DFT results

a-HfO2 slab with 6.7 surface OH per nm², reaction O-H* + GaCl3 → O-GaCl2* + HCl at a full inhibitor layer of (dimethylamino)trimethylsilane (bound by SiMe3(NMe2) + H* → SiC3H9* + C2H7N; 2.5 per nm²), lateral cell area 1.19 nm², under 10 Pa of gas / transition-state theory on rev-vdW-DF2//r2SCAN+rVV10 (remark: not checked against measurements; from a constrained structure, not a true saddle; one patch of a glass that a learned potential made; the top may be a constrained point on the way into the layer; with estimated vibrations) / log10(r_net / s⁻¹) per site at 150 °C, competing reactions neglected: -3.9 / log10(r_net / s⁻¹) per site at 250 °C, competing reactions neglected: -0.8 / log10(r_net / s⁻¹) per site at 350 °C, competing reactions neglected: -0.3
bare TiN(100) surface, reaction Mn(iPr-amd)2 → Mn(iPr-amd)* + iPr-amd* (Mn(iPr-amd)2 = bis(N,N'-diisopropylacetamidinato)manganese) at a full inhibitor layer of aniline (bound by aniline → C6H6N* + ½ H2; 4.5 per nm²), less one molecule per cell,, lateral cell area 1.78 nm², under 10 Pa of gas / transition-state theory on optB88-vdW//r2SCAN+rVV10 (remark: not checked against measurements; a surface atom is drawn up, over an unknown barrier; from a constrained structure, not a true saddle; the top may be a constrained point on the way into the layer; with estimated vibrations) / log10 of the first-order rate constant for reaction of the adsorbed species, in s⁻¹, at 250 °C: -33.8